At the PBEsol+D3(BJ) level, a gallium-for-silicon substitution (site 1 of 4) in PbSi2C3 (space group P3m1) (sublattice concentration 1/12) (remark: doubtful: it includes the strain energy of another functional's geometry) shows a ΔE_sub of 1.19 eV.